FeB-type TiSi (Pnma) by PBEsol => density of electronic states g(E) within roughly 0.4 eV on either side of the Fermi level 0.421 states/eV per atom